First-principles data

Calculations on C1 Ge1 Pb1 Te1 [No. 160] with rVV10 (remark: doubtful) yield a density of states within about 0.2 eV of the Fermi level of 0.161 states/eV per atom.

With DFT-LDA, we obtain for Mn5FeSn2 [Amm2] a density of states within about 0.2 eV of the Fermi level of 1.101 states/eV per atom, a spin polarisation near the Fermi level of 2.46 % and a largest spin moment on one atom of 2.118 μB.

With GGA-PBE, we obtain for Sb1 Te4 [No. 124] (on the lattice of NbTe4) (remark: doubtful) a density of states within about 0.2 eV of the Fermi level of 0.747 states/eV per atom.

Calculations on rhombohedral Sb [No. 166] with PBEsol+SOC (remark: doubtful) yield a density of states within about 0.2 eV of the Fermi level of 0.083 states/eV per atom.

With WC, we obtain for δ-WN (+1% biaxial strain in the (0001) plane) a density of states within about 0.2 eV of the Fermi level of 0.507 states/eV per atom, a mean Fermi velocity of 7.086 10⁵ m/s and a mean in-plane stress, positive in tension of 6.212 GPa.

With r2SCAN meta-GGA, we obtain for N3 Nb1 Ti1 V1 [No. 44] (+2.25% shear strain between [100] and [001]) a density of states within about 0.2 eV of the Fermi level of 0.526 states/eV per atom, an energy relative to the unstrained cell of 3.266 meV/atom and a shear stress of 4.942 GPa.

With GGA-PBEsol, we obtain for Co1 Hf2 [No. 225] a density of states within about 0.2 eV of the Fermi level of 0.849 states/eV per atom, a mean Fermi velocity of 3.455 10⁵ m/s, a shear modulus (Hill average) of 23.17 GPa, a Young's modulus (Hill average) of 65.78 GPa, an elastic constant C11 of 246.6 GPa and an elastic constant C12 of 80.43 GPa.

Calculations on NiAs-type PtSb [No. 194] (+2% biaxial strain in the (11-20) plane, other dimensions held) with revTPSS yield a density of states within about 0.2 eV of the Fermi level of 0.509 states/eV per atom.